[binary-encounter-Bethe (BEB) theory on G0W0 levels//ωB97X-D3(BJ)] gaseous tBuBr, name: tert-butyl bromide (remark: not checked against measurements): total ionisation cross section σ_ion for 12 eV electrons = 0.642 Å², total ionisation cross section σ_ion for 15 eV electrons = 2.39 Å², total ionisation cross section σ_ion for 20 eV electrons = 6.12 Å², total ionisation cross section σ_ion for 30 eV electrons = 11.3 Å², total ionisation cross section σ_ion for 50 eV electrons = 15.3 Å², total ionisation cross section σ_ion for 70 eV electrons = 16.0 Å²
[binary-encounter-Bethe (BEB) theory on G0W0 levels//ωB97X-D3(BJ)] gaseous GaHCl2, name: dichlorohydridogallium (remark: not checked against measurements): total ionisation cross section σ_ion for 12 eV electrons = 0.0278 Å², total ionisation cross section σ_ion for 15 eV electrons = 1.35 Å², total ionisation cross section σ_ion for 20 eV electrons = 3.83 Å², total ionisation cross section σ_ion for 30 eV electrons = 6.96 Å², total ionisation cross section σ_ion for 50 eV electrons = 9.37 Å², total ionisation cross section σ_ion for 70 eV electrons = 9.80 Å²
[binary-encounter-Bethe (BEB) theory on Hartree-Fock orbitals with an ωB97M-V threshold] gaseous RuO2F, name: fluorodioxoruthenium (remark: not checked against measurements; its ionization threshold is unsure; Hartree-Fock's electronic state differs from DFT's, so it's rougher): total ionisation cross section σ_ion for 12 eV electrons = 0.0311 Å², total ionisation cross section σ_ion for 15 eV electrons = 0.273 Å²
[binary-encounter-Bethe (BEB) theory on G0W0 levels//ωB97X-D3(BJ)] gaseous GeH2MeCl, name: chloro(methyl)germane (remark: not checked against measurements): total ionisation cross section σ_ion for 12 eV electrons = 0.187 Å², total ionisation cross section σ_ion for 15 eV electrons = 1.50 Å², total ionisation cross section σ_ion for 20 eV electrons = 4.28 Å², total ionisation cross section σ_ion for 30 eV electrons = 7.98 Å², total ionisation cross section σ_ion for 50 eV electrons = 10.6 Å², total ionisation cross section σ_ion for 70 eV electrons = 10.9 Å²
[binary-encounter-Bethe (BEB) theory on Hartree-Fock orbitals with an ωB97M-V threshold] gaseous PtOF2, name: difluorooxoplatinum (remark: not checked against measurements): total ionisation cross section σ_ion for 12 eV electrons = 0.00793 Å²
[binary-encounter-Bethe (BEB) theory on G0W0 levels//ωB97X-D3(BJ)] gaseous LaCl3(AsH3), name: (arsine)trichlorolanthanum (remark: not checked against measurements): total ionisation cross section σ_ion for 12 eV electrons = 0.708 Å², total ionisation cross section σ_ion for 15 eV electrons = 4.32 Å², total ionisation cross section σ_ion for 20 eV electrons = 9.70 Å², total ionisation cross section σ_ion for 30 eV electrons = 16.3 Å², total ionisation cross section σ_ion for 50 eV electrons = 21.0 Å², total ionisation cross section σ_ion for 70 eV electrons = 21.4 Å²
[binary-encounter-Bethe (BEB) theory on G0W0 levels//ωB97X-D3(BJ)] gaseous Si(vinyl)F3, name: trifluoro(vinyl)silane (remark: not checked against measurements): total ionisation cross section σ_ion for 12 eV electrons = 0.0537 Å², total ionisation cross section σ_ion for 15 eV electrons = 0.492 Å², total ionisation cross section σ_ion for 20 eV electrons = 2.06 Å², total ionisation cross section σ_ion for 30 eV electrons = 5.41 Å², total ionisation cross section σ_ion for 50 eV electrons = 8.72 Å², total ionisation cross section σ_ion for 70 eV electrons = 9.89 Å²
[binary-encounter-Bethe (BEB) theory on G0W0 levels//ωB97X-D3(BJ)] gaseous AlCl2(OiPr), name: dichloro(isopropoxo)aluminium (remark: not checked against measurements): total ionisation cross section σ_ion for 12 eV electrons = 0.141 Å², total ionisation cross section σ_ion for 15 eV electrons = 2.00 Å², total ionisation cross section σ_ion for 20 eV electrons = 6.55 Å², total ionisation cross section σ_ion for 30 eV electrons = 13.0 Å², total ionisation cross section σ_ion for 50 eV electrons = 18.2 Å², total ionisation cross section σ_ion for 70 eV electrons = 19.3 Å²
[binary-encounter-Bethe (BEB) theory on G0W0 levels//ωB97X-D3(BJ)] gaseous InMe(OH)2, name: dihydroxo(methyl)indium (remark: not checked against measurements): total ionisation cross section σ_ion for 12 eV electrons = 0.300 Å², total ionisation cross section σ_ion for 15 eV electrons = 1.39 Å², total ionisation cross section σ_ion for 20 eV electrons = 3.75 Å², total ionisation cross section σ_ion for 30 eV electrons = 7.16 Å², total ionisation cross section σ_ion for 50 eV electrons = 10.5 Å², total ionisation cross section σ_ion for 70 eV electrons = 11.5 Å²
[binary-encounter-Bethe (BEB) theory on G0W0 levels//ωB97X-D3(BJ)] gaseous P(O)H, name: hydridooxophosphorus (remark: not checked against measurements): total ionisation cross section σ_ion for 12 eV electrons = 0.173 Å², total ionisation cross section σ_ion for 15 eV electrons = 0.631 Å², total ionisation cross section σ_ion for 20 eV electrons = 1.75 Å², total ionisation cross section σ_ion for 30 eV electrons = 3.43 Å², total ionisation cross section σ_ion for 50 eV electrons = 4.82 Å², total ionisation cross section σ_ion for 70 eV electrons = 5.16 Å²
[binary-encounter-Bethe (BEB) theory on G0W0 levels//ωB97X-D3(BJ)] gaseous SeO2, name: selenium dioxide (remark: not checked against measurements): total ionisation cross section σ_ion for 12 eV electrons = 0.00877 Å², total ionisation cross section σ_ion for 15 eV electrons = 0.497 Å², total ionisation cross section σ_ion for 20 eV electrons = 1.81 Å², total ionisation cross section σ_ion for 30 eV electrons = 3.83 Å², total ionisation cross section σ_ion for 50 eV electrons = 5.74 Å², total ionisation cross section σ_ion for 70 eV electrons = 6.34 Å²
[binary-encounter-Bethe (BEB) theory on G0W0 levels//ωB97X-D3(BJ)] gaseous MoCl5(NHMe), name: pentachloro(methylamido)molybdenum (remark: not checked against measurements): total ionisation cross section σ_ion for 12 eV electrons = 0.927 Å², total ionisation cross section σ_ion for 15 eV electrons = 4.62 Å², total ionisation cross section σ_ion for 20 eV electrons = 11.5 Å², total ionisation cross section σ_ion for 30 eV electrons = 20.4 Å², total ionisation cross section σ_ion for 50 eV electrons = 27.2 Å², total ionisation cross section σ_ion for 70 eV electrons = 28.3 Å²